| formula | space group | case | functional | defect's formation energy in mid-gap, under the growth that favours it [eV] |
|---|---|---|---|---|
| Al3 Ga1 N4 | Pm | Si substituting for Al (Si$_\text{Al}$) | the study of a defect (r2SCAN, against HSE06's band edges) | -0.23 |
| Cd1 S4 Sc2 | Fd$\bar{3}$m | In substituting for Cd (In$_\text{Cd}$) | the study of a defect (r2SCAN, against HSE06's band edges) | -0.74 |